DFT results

1. α-cristobalite SiO2(101) with 4.9 single Si-OH groups per nm², reaction O-VOCl2* + H2O + H2O → O-VOCl(OH)* + HCl + H2O (co-reactant's ligand exchange; following O-H* + VOCl3 → O-VOCl2* + HCl; the grafted V is bonded to one O of the surface), 1.63 nm² cell: RPBE//r2SCAN+rVV10 (remark: not checked against measurements) binding energy of both co-adsorbed molecules before reaction, negative if bound -0.26 eV, reaction energy ΔE, separated reactants → separated products 0.20 eV, product-complex energy relative to the separated reactants (products adsorbed, not yet desorbed) 0.03 eV, energy required to desorb both gaseous products 0.17 eV